Mn at the Σ5 (310)[001] symmetric tilt grain boundary in fcc Ir (substituting for Ir, 4.28 solute atoms per nm²) was studied in PBEsol (remark: the solute changed the boundary's structure), where its magnetic moment of the Mn solute equals 3.57 μB.